Calculated properties

elemental silicon, nearest-neighbor As_Si–C_i pair, charge 0, spin 1/2, about Cs symmetry, nucleus: Si with 1 C at 1.86 Å and 3 Si at 2.32 to 2.43 Å, 1.86 Å from the atom with the most spin / HSE06 (remark: sensitive to the k-mesh; the isotropic part lacks core polarization) / weakest principal silicon-29 hyperfine coupling: 33.5 MHz / intermediate-magnitude principal value of the ²⁹Si hyperfine tensor: 35.0 MHz / ²⁹Si A-tensor eigenvalue of greatest magnitude: 35.4 MHz